Computed values

r2SCAN ΔSCF on r2SCAN+rVV10 geometries run on bare cubic TaN(100), distorted, surface Ta atom (bonded to 5 N, and to Cl of the adsorbate; 0.7 Å below the adsorbate-free surface's top heavy atom; one of 2 alike) beside intact adsorbed ZrCl4, coverage 0.65 per nm² (remark: its lab check passed, but had no case like this; the thin slab distorts; the surface is metastable, as it has a lower form; the slab is probably too thin, so it may be 0.4 eV off) finished: ΔEB(Ta 4f7/2) relative to the substrate line = 0.07 eV, Ta 4f7/2 CLS in the initial-state approximation, relative to the substrate peak = -0.05 eV, ΔBE_final(Ta 4f7/2) vs. substrate peak = 0.12 eV